K2MgSn2S6 in C2/m
functional: r2SCAN+rVV10
minimum tin–sulfur bond distance d_min: 2.56 Å
minimum magnesium–sulfur bond distance d_min: 2.62 Å
minimum potassium–sulfur bond distance d_min: 3.15 Å

CsAuBrCl2 in No. 139
functional: r2SCAN + spin-orbit coupling
valence-band spin splitting Δ_v: 0.00 meV
coefficient α of the SOC-induced valence-band spin splitting: 0.00 eV Å
CB spin splitting: 0.00 meV
k-linear conduction-band spin-splitting coefficient: 0.00 eV Å